DFT results

Ca2AgGa6Sn [C222, #21], Sr_Ca, site fraction 1/6 by PET-OMat-S (machine-learned potential) => substitution energy -0.23 eV
Mg2RuPt9 [P4/mmm, #123], Ir_Pt (site 3 of 4), site fraction 1/18 by r2SCAN => substitution energy 0.73 eV
In3S4 [I41/amd, #141], Ru_In (6-fold site), site fraction 1/12 by PBEsol => substitution energy -0.72 eV
In6N3PAs2 [P3m1], Mg substituting for In (site 1 of 6), 1 in 18 by r2SCAN => substitution energy -0.57 eV
Zr2Ta2MoC5 [C2/m, #12], N_C (next to 6 Ta), site fraction 1/15 by MACE-MPA-0 (machine-learned potential) => substitution energy -0.80 eV
NaPd3Ge2 [Imma, #74], Pt_Pd (site 2 of 2), site fraction 1/18 by MACE-MPA-0 (machine-learned potential) => substitution energy -0.05 eV
Mg2Zn3SSe4 [R3m], Cd substituting for Mg (site 2 of 2), 1 in 8 by PBEsol => substitution energy 1.34 eV
Ti2TaW2N5 [P3m1, #156], P_N (next to 3 Ta and 3 Ti), site fraction 1/20 by HSE06 => substitution energy 3.33 eV
1T-VSe2 [P-3m1], Nb substituting for V, 1 in 9 by r2SCAN+D3(BJ) => substitution energy -0.45 eV
MgAu3Cu [C2/c, #15], Sn_Mg, site fraction 1/6 by r2SCAN => substitution energy 1.35 eV
ordered W0.5Mo0.5STe [P21/m, #11], I_S (next to 3 W), site fraction 1/8 by rev-vdW-DF2 (remark: doubtful: it includes the strain energy of another functional's geometry) => substitution energy 0.85 eV
InAl6Sb7 [R3m, #160], Hg_In, site fraction 1/4 by PBEsol => substitution energy 0.53 eV